Computed values

hydroxylated (101) face of α-cristobalite (SiO$_{2}$) bearing 4.9 Q³ silanols per nm², etch step (*O)3Si(CH3) + H(g) → (*O)3Si(CH2•) + H2(g) (H• taking H), in-plane cell area of 1.63 nm² by r²SCAN+rVV10 (remark: this method missed its lab check on barriers; semilocal DFT tends to lower or remove radicals' barriers) -> activation barrier (from the adsorbed state) 0.29 eV, transition-state energy (relative to the separated reactants) 0.20 eV, reverse barrier (from the adsorbed products) 0.37 eV, overall barrier (largest rise from any state to a later one, desorption included) 0.29 eV